Simulation summary

## α-cristobalite SiO2(101) with 4.9 Q³ silanols/nm², N atom (in C6H17N3Zr; bonded to 2 C and Zr; one of 2 alike) of the adsorbed product of the step O-Zr(NMe2)3* + O → O-Zr(NMe2)2(NMeCH2)* + OH (earlier: Zr(NMe2)4 binds at O-H and loses NMe2 as HNMe2), surface coverage 0.61 nm⁻²
HSE06 ΔSCF on r2SCAN+rVV10 geometries results
remark: its lab check passed, but had no case like this; the product may have lower forms
N 1s BE (vs. E_vac of the adsorbate-free surface, one-point calibration to experiment): 402.74 eV

## bare β-Si3N4(10-10), surface N atom (bonded to 4 Si; 1.9 Å below the adsorbate-free surface's top heavy atom) beside intact adsorbed aniline, coverage 0.76 per nm²
r2SCAN ΔSCF on r2SCAN+rVV10 geometries results
remark: its lab check passed, but had no case like this; at best metastable, as a reacted form is lower; a bond of the surface opens
N 1s BE (vs. E_vac of the adsorbate-free surface, one-point calibration to experiment): 404.18 eV
EB(N 1s) − EB(substrate N 1s): 0.67 eV
N 1s initial-state shift vs. the substrate line: 1.12 eV
ΔBE_final(N 1s) vs. substrate peak: -0.45 eV